crystal; symmetry; system; theory; theoretical band-gap energy [eV]
monoclinic WMo₂S₃Te₃; Cm; -; HSE06+D3(BJ); 0.97
PbSnS2; -; (10-10) film, about 8 Å thick ({211} on the underlying cubic axes), with Zn for the outermost Pb; N12-SX; 1.03